First-principles data

formula; space group; system; functional; remark; density of states N(E) averaged over approximately E_F ± 0.2 eV [states/eV per atom]
WP; -; thin film exposing the (100) face, approximately 8 Å thick; RPBE; -; 0.536
WGeSi; -; thin film exposing the (001) face, thickness ≈ 12 Å, indexed as {101} in the underlying tetragonal cell, Ta substituted for the outermost Ge; PBE; -; 0.451
rhombohedral Bi3Se4; R-3m; -; LDA; -; 0.396
monoclinic ZrHfSi2; P21/m; -; r²SCAN; -; 0.219
tetragonal BiCuOTe; P4/nmm; -; PBE+D3; doubtful; 0.064
monoclinic MoW2; C2/m; (100) surface, d_slab = 14.3 Å; PBE; -; 0.793
Ni3Sn3Bi; Cm; -; LDA; -; 0.461
orthorhombic SnSi2CGe2; Imm2; (100) surface, d_slab = 5.6 Å; LDA; -; 0.313